DFT results

[PET-MAD-S 1.6+D3(BJ) (machine-learned potential)] PbTiN2 [P3m1, no. 156] (remark: doubtful: the cell is unstable against strain in DFT): elastic constant C11 = 182.7 GPa, elastic constant C12 = 89.14 GPa, elastic constant C13 = 12.51 GPa, elastic constant C33 = 50.52 GPa, elastic constant C44 = -106.0 GPa